| formula | space group | case | theory | remark | result |
|---|---|---|---|---|---|
| rhodium silicide | Pnma | V impurity, chemical potentials bounded by the elemental phases or spontaneous vacancy formation, competing compounds not considered | optB86b-vdW on r2SCAN geometries | the same calculation in r2SCAN missed its lab check; this route is in doubt | Rh-rich equilibrium activation enthalpy of diffusion via V_Rh, with its most stable site as the zero of energy 6.29 eV; Q (V_Rh mechanism, equilibrium, Si-rich, from the most stable site) 3.75 eV |
| rhodium aluminide | Pm3̄m | Ir impurity, chemical potentials bounded by the elemental phases or spontaneous vacancy formation, competing compounds not considered | DFT (r2SCAN) | this method missed its lab check | Rh-rich equilibrium activation enthalpy of diffusion via V_Rh, with its most stable site as the zero of energy 6.09 eV; Q (V_Rh mechanism, equilibrium, Al-rich, from the most stable site) 4.30 eV |